Computed values

crystal  space group  method  average volume per atom [Å3/atom]
FeSi-type PdAl  -  GGA-PBEsol  14.3
CaYCu2Ga4  Amm2  SevenNet-l3i5 (machine-learned potential)  18.2